At the GGA-PBE level, Al2Ga2N3As (Cm, No. 8) (+0.75% uniaxial deformation along [001]) shows a longest As bond length in the first coordination shell of 2.308 Å and an average Poisson strain of -0.187 %.

At the PBE0@PBE level, InB2N3 (Cmc21, No. 36) ((100) biaxial strain, ε = -0.75%) shows a calculated bandgap of 2.94 eV.